Simulation summary

r2SCAN on r2SCAN+rVV10 geometries predicts that a surface Mg atom (bonded to 5 O, and to O of the adsorbate; 0.1 Å above the adsorbate-free surface's top heavy atom) beside intact adsorbed hexafluoroacetylacetone (enol) on bare MgO(100) (coverage 0.71 per nm²) (remark: at best metastable, as a reacted form is lower; a bond of the surface opens) has a ground-state Bader charge of Mg of 1.68 e and a Q_Bader of Mg (final state, incl. core-hole charge) of 2.29 e.